Simulation summary

According to CCSD(T)//ωB97X-D3(BJ), the ion-pair dissociation channel e⁻ + As2H4 → AsH2⁻ + AsH2⁺ + e⁻ (gas phase) (parent molecule: diarsane) (remark: not checked against measurements) has a thermodynamic threshold energy at 0 K of 10.10 eV.
At the r2SCAN level, ZnO (P63mc) with H on 2.78% of the O sites (1.2×10²¹ cm⁻³) (periodic array of neutral dopants, at the undoped r2SCAN lattice, site symmetry 3m) (remark: not checked against measurements; another form is close in energy, and other methods may prefer it) shows an average distance from H to its nearest neighbors of 2.021 Å, a minimum nearest-neighbour distance of H of 2.013 Å, a longest first-neighbour distance around the hydrogen atom of 2.024 Å, an off-centre displacement of hydrogen of 0.01 Å, a mean undoped-host bond length at the substitution site of 1.973 Å and a mean Δa/a_0 (free cell) of 0.085 %.
At the r²SCAN+rVV10 level, an N atom (in C4H12N2Sn; bonded to 2 C and Sn; N-C 1.45 Å, N-Sn 2.02 Å) of reacted Sn(NMe2)4 (split into C4H12Cl2N2Sn (with Cl2 from the slab, with no bond to the surface) and 2 × C2H6N (on Si)) on Cl-terminated Si(100)-(2×1) (one Cl per dimer atom) (coverage 0.85 per nm²) (remark: other products may be lower) shows a z coordinate relative to the highest non-hydrogen atom of the slab without adsorbate of 2.7 Å.
At the HSE06 on r²SCAN+rVV10 geometries level, orthorhombic Pca2_1 ZrO2 with Ga and Sc on 3.12% and 3.12% of the cation sites and compensating V_O on 1.56% of the O sites (stress-free, one quasi-random Zr30GaScO63 cell, uniform polarization reversal with the polar and spacer layers swapping roles) (remark: not checked against measurements) shows an energy barrier to polarisation reversal, ΔE_b of 34.0 meV per formula unit.
According to r²SCAN+rVV10//rev-vdW-DF2, the SiH3 adlayer on the Sc/Si-terminated ScSi(010) surface (c < a < b) (1.16 nm² cell) (remark: not checked against measurements) has an integral formation energy per adsorbate at 6.0 nm⁻², SiH4(g)/H2(g) references of -0.70 eV, an integral formation energy per adsorbate at 6.9 nm⁻², SiH4(g)/H2(g) references of -0.55 eV and an integral formation energy per adsorbate at 7.7 nm⁻², SiH4(g)/H2(g) references of -0.47 eV.
At the transition-state theory on r²SCAN+rVV10 level, the reaction Si-N + H2O → Si-OH + H-N of one molecule with one Si-N bond in amorphous Si2N2O (at one 1.75 Å bond picked as typical, with the attacked Si bonded to 1 O and 3 N, and the leaving N to 3 Si at angles of 87° and 134° to the bond) (remark: not checked against measurements; a learned potential made the glass; other bonds change too; may be several orders of magnitude too high; includes the molecule's move from another atom, where it may react more easily; the attacked bond doesn't fully break; no tunnelling or back reaction) shows a log10 of the rate constant in s⁻¹ from the pre-reaction complex at 25 °C of -25.4.
At the HSE06 level, ZnO (wurtzite), Li content 25% and Sc content 25% of cation sites (stress-free, one quasi-random Zn24Li12Sc12O48 cell, single domain) (remark: not checked against measurements) shows an elastic constant C11 of 150 GPa, an elastic constant C12 of 91 GPa, an elastic constant C13 of 89 GPa, an elastic constant C33 of 100 GPa and an elastic constant C44 of 55 GPa.
According to r²SCAN-D4/SMD//B3LYP-D4, the wet-etch step in which aqueous HF2⁻ breaks the Si-O bond of the SiO2 cluster model Si(OH)F2-OSiH3 (3 further explicit waters, etchant at 1 mol/L, associative path) (remark: this method missed its lab check) has a free energy of the pre-reaction complex with respect to the isolated reactants at 25 °C of 5.9 kJ/mol, a ΔG of TS1 for Si-F bond formation at 25 °C with respect to the separate reactants of 17.5 kJ/mol, a free energy of intermediate 1 (adduct) at 25 °C with respect to the separated reactants of -11.9 kJ/mol, a Gibbs free energy of TS2 (Si–F bond formation with H transfer) relative to the separated reactants at 25 °C of 17.4 kJ/mol, a second-intermediate free energy referenced to the free reactants (adduct, 25 °C) of -0.2 kJ/mol and a ΔG(separated reactants → adduct IM3) at 25 °C of -7.5 kJ/mol.
According to PBEsol, B migration by the vacancy mechanism in 4H-SiC (P63mc) (path: the lowest for long-range travel within one plane, on Si's site, paired with a vacancy of Si, charge -2) (remark: a rival form or path lies close; the pair may not be bound; not checked against measurements) has a volume of migration, defined as +∂E_m/∂p of -0.6 Å3.
At the ωB97M-V//ωB97X-D3(BJ) level, the gas-phase dissociative ionization e⁻ + PhSH → Ph⁺ + SH + 2 e⁻ (parent molecule: benzenethiol) (remark: not checked against measurements) shows a thermodynamic threshold energy at 0 K of 11.82 eV.
At the r2SCAN level, an H atom (of a hydroxyl; nearest O at 0.993 and 1.77 Å; its O has Ga at 1.87 Å (which has 4 O), In at 2.27 Å (5 O)) at an O vacancy holding two H (charge +2; as one H on metal and a hydroxyl; the missing O was bonded to 3 In and 1 Ga; nearest metals In at 2.1 Å, In at 2.2 Å, Ga at 2.3 Å, In at 2.4 Å and Ga at 3.4 Å) in InGaZnO4 (amorphous) (remark: such values missed their lab check, which had only other elements; a learned potential made the glass) shows a ²H quadrupole coupling constant C_Q of 0.215 MHz and an asymmetry parameter η of the electric field gradient tensor of 0.01.
At the PBEsol on r²SCAN geometries level, Rh_Ta in a-TaC (mean over sites) (remark: not checked against measurements; a learned potential made the glass; some hops don't start from their lowest state; some hops differ from the host atom's; sites were chosen for an easy hop of the host's atom) shows a binding energy to a neighboring Ta vacancy (positive = attractive) of -0.25 eV and a Q − Q_self for the vacancy hop, with Ta as the self-diffusing atom (barrier difference less binding) of -0.57 eV.
At the PBE0-D3(BJ)/SMD//B3LYP-D4 level, H3O⁺-assisted cleavage of the Ge–Si bond by HF in water for the Ge(SiH3)(OH)2-SiH3 cluster model of SiGe (3 further explicit waters, etchant at 1 mol/L, its parts already together, an alternative to the lowest path found, associative path) (remark: this method missed its lab check; ωB97M-V's barriers for Ge and SiGe are far above those from measured etch rates) shows a ΔG‡ at 25 °C (maximum rise in G from the reactants or any prior minimum) of 161.1 kJ/mol.
At the PBE0-D3(BJ)//ωB97X-D3(BJ) level, gaseous TaCl(NH2) (name: amidochlorotantalum) (remark: a ground state's spin is unsure) shows a quartet-state electronic energy with respect to the doublet state of -0.13 eV.
At the r²SCAN-D4//ωB97X-D3(BJ) level, electron ionization of gaseous RuI with loss of a neutral iodine atom to leave Ru⁺ + 2e⁻ (remark: not checked against measurements; includes a large, rough spin-orbit shift; an atom's spin-orbit lowering may be too small) shows a thermodynamic threshold energy at 0 K of 10.17 eV.
According to LC-ωPBE-D3(BJ)/SMD//B3LYP-D4, the reaction of B(NH2)2(NHB(OH)(NH2)) with H2O in water to form B(NH2)3 and B(OH)2(NH2) (undissociated molecules at 1 mol/L in pure water, no explicit solvent) (remark: checked against only a few measurements) has a change in Gibbs energy on reaction at 25 °C of -40.6 kJ/mol.
According to r²SCAN+rVV10, an inhibitor layer of hexafluoroacetylacetone (enol) (bound by Hhfac → C5HO2F6* + ½ H2) on bare Mo(110) (1.54 nm² cell, 0.7 molecules per nm²) has an average oxygen–molybdenum distance for the bonds that attach the adsorbate to the surface of 2.14 Å, an average carbon–molybdenum distance for the bonds that attach the adsorbate to the surface of 2.34 Å, an average fluorine–molybdenum distance for the bonds that attach the adsorbate to the surface of 2.44 Å, a mean Bader charge of the largest adsorbed fragment of a molecule of -2.11 e and a difference in cell dipole moment, inhibited minus uninhibited surface (positive if its positive end points outward) of -0.15 e Å.
According to r2SCAN, a regular O atom near the interface of amorphous SiO2 on amorphous InGaZnO4 (4.3 Å into the amorphous InGaZnO4 from interface 2, total charge +1, reaction: O-H → H on another O, sought towards the channel's middle) (remark: one path at one site in one model; not checked against measurements) has a forward energy barrier of 0.39 eV.
At the ωB97X-D3(BJ) level, gaseous Ga(iPr) (name: isopropylgallium) shows a ZPE correction of 2.500 eV.
According to ωB97M-V//ωB97X-D3(BJ), the gas-phase dissociative ionization e⁻ + Ge(NHMe)4 → Ge(NHMe)3 + NHMe⁺ (rearranged) + 2 e⁻ (remark: not checked against measurements) has a thermodynamic threshold energy at 0 K of 9.37 eV.
According to r2SCAN, a Ga atom (bonded to 4 O; 3.71 Å from the defect) at an O vacancy (charge 0; the missing O was bonded to 3 In; nearest metals In at 1.8 Å, In at 1.9 Å, In at 2.5 Å, In at 3.2 Å and Zn at 3.5 Å) in amorphous oxide with a metal composition of In:Ga:Zn = 2:1:2 (remark: not checked against measurements; a learned potential made the glass; with the core hole its sign may differ) has a Ga 1s XPS binding energy shift (initial-state approximation) referenced to the mean of all Ga sites in the defect-free film of 0.12 eV and an initial-state Ga 1s core-level binding energy shift relative to the same atom in the defect-free structure of 0.00 eV.
At the PBE0-D3(BJ) on r²SCAN+rVV10 geometries level, the reaction Si-O + HF → Si-F + H-O of one molecule with one Si-O bond in amorphous phase of Hf2Si2O5N2 (at one 1.59 Å bond picked as typical, with the attacked Si bonded to 2 O and 2 N, and the leaving O to 1 Si and 1 Hf at an angle of 171° to the bond) (remark: a learned potential made the glass; the attacked bond doesn't fully break) shows a calculated Γ-point band gap of the cell at the transition state of 4.85 eV and a calculated HOMO–LUMO gap of the product cell at Γ of 4.86 eV.
According to rev-vdW-DF2//r²SCAN+rVV10, In(acac)3 adsorbed on α-cristobalite SiO2(101) with 4.9 single silanols per nm² (coverage 0.61 per nm², intact) (remark: the same calculation in r2SCAN+rVV10 missed its lab check) has an adsorption energy E_ads (negative = exothermic) of -1.35 eV.
According to transition-state theory on optB88-vdW//r²SCAN+rVV10 (no better than guessing on published processes), the initial uptake of HfCl4 after the inhibitor 1,3-dimethylimidazol-2-ylidene (100 Pa; a full layer wherever it stays) on clean W(110) vs. amorphous SiO2 with 4.1 OH/nm² (precursor at 10 Pa) (remark: r2SCAN+rVV10 missed its lab check on sticking probabilities; first steps on ideal surfaces, not a film's selectivity; one patch of a glass that a learned potential made; the limits are for a further step that takes 1 s or no time; the slab has a lower form; this approach missed its lab check on selectivity; uptake on SiO2 may be too high; uptake on W(110) is rough) has a lower bound on the uptake rate on W(110) relative to that on SiO2 at 150 °C, as log10 of -15.5, a lower bound on the uptake rate on W(110) relative to that on SiO2 at 250 °C, as log10 of -15.9, a lower bound on the uptake rate on W(110) relative to that on SiO2 at 350 °C, as log10 of -16.2, an upper end of the range of log10(rate on W(110) / rate on SiO2) for uptake at 150 °C of -5.6, an upper end of the range of log10(rate on W(110) / rate on SiO2) for uptake at 250 °C of -5.4 and an upper end of the range of log10(rate on W(110) / rate on SiO2) for uptake at 350 °C of -5.2.
According to HSE06 on r²SCAN geometries, a Zn atom (bonded to 4 O at 1.89 to 2.17 Å) in amorphous oxide with a metal composition of In:Ga:Zn = 1:3:6 (defect-free, quenched sample 4) (remark: such values missed their lab check; a learned potential made the glass) has a ⁶⁷Zn NMR quadrupolar coupling parameter C_Q of 37.3 MHz.
According to r²SCAN+rVV10//rev-vdW-DF2, SiH3N(CH3)2 adsorbed on Ni-terminated δ-Ni2Si(100) (axes b < a < c) precovered with 1.3 iPr-amd per nm² (1.57 nm² cell, iPr-amd: N,N'-diisopropylacetamidinate) (remark: the same calculation in rev-vdW-DF2 missed its lab check on clean surfaces; the surface itself rearranges; the layer rearranges into a higher form than its reference, and a lower one may exist; an adsorbed state may be short-lived; it may split as it lands; the clean surface's cell may differ in width) has an adsorption energy relative to that on the clean surface (positive = destabilized) of 0.57 eV.
According to HSE06 on r²SCAN+rVV10 geometries, wurtzite-type Al0.67Sc0.33N with gallium substituted on 8.33% of the cation sites ((0001) film at +3% biaxial strain, one quasi-random Al28Sc16Ga4N48 cell, uniform polarization reversal through the layered hexagonal structure) (remark: not checked against measurements) has an energy barrier to polarisation reversal, ΔE_b of 84.2 meV per formula unit.
At the DD-r²SCAN level, a nearest-neighbor Sc_Ga–V_Ga pair in wurtzite GaN (No. 186) (net spin 2 μB at charge +1 and 3 μB at charge 0) (remark: may be a broken-symmetry spin state; the spin is unsure; the pair isn't bound at some charges) shows a generalised configuration coordinate offset ΔQ between the +1 and 0 charge states of 1.66 amu^½ Å and a maximum atomic displacement between charge states +1 and 0 of 0.15 Å.
At the transition-state theory on rev-vdW-DF2//r²SCAN+rVV10 level, methanesulfonic acid adsorbed on non-crystalline Si3N4 with 4.3 surface NH2 and 4.3 surface NH per square nanometer (1.16 nm² cell) (remark: not checked against measurements; one patch of a glass that a learned potential made; the slab has a lower form) shows an Arrhenius activation energy of molecular desorption at 250 °C of 0.95 eV, a log10 of the molecular desorption rate constant in s⁻¹ at 150 °C of 6.1, a log10 of the molecular desorption rate constant in s⁻¹ at 250 °C of 8.3, a log10 of the molecular desorption rate constant in s⁻¹ at 350 °C of 9.8 and a log10 of the molecular desorption rate constant in s⁻¹ at 450 °C of 10.8.
At the optB88-vdW//rev-vdW-DF2 level, the reaction of adsorbed AlCl with adsorbed H to form adsorbed Al and adsorbed HCl on Al-terminated RuAl(100) (remark: the same calculation in rev-vdW-DF2 missed its lab check; the path may rise further; only an estimate, as no saddle converged; the top lies below the separated reactants or products) shows an activation barrier from reactants adsorbed at infinite separation of 1.19 eV.
According to PBEsol on r²SCAN+rVV10 geometries, a missing N atom at the 180° domain boundary on (21-30) in wurtzite-phase AlN (an IDB* with a kink every 2½ cells, whose step moves those kinks, charge +3, one defect per 123 Å² of wall) (remark: not checked against measurements) has a barrier to domain-wall motion in the defect-free reference, same wall area of 1.397 eV.
According to PBEsol, Ce-doped HfO2 in the polar Pca2₁ phase, 12.5% of cation sites, with the dopants aggregated on neighbouring sites (stress-free, Hf28Ce4O64 cell, uniform polarization reversal with oxygen crossing the cation planes, through Pbcm) (remark: the same calculation in r2SCAN+rVV10 missed its lab check; real films switch at far lower fields) has an E_c (intrinsic, max. path slope, forward) of 18.7 MV/cm and an intrinsic coercive field from the maximum slope of the switching path, backward of 19.1 MV/cm.